Computed values

Formula & System & Method & Remark & Shortest bond from adsorbate Cl to surface Ru [Å] & Largest change in Cl-H bond length on adsorption [Å] \\
\hline
HCl(ads) on clean Ru(0001) & molecular adsorption, coverage 0.99 nm⁻² & r2SCAN+rVV10 & at best metastable, as a reacted form is lower in r2SCAN+rVV10 & 2.57 & 0.018 \\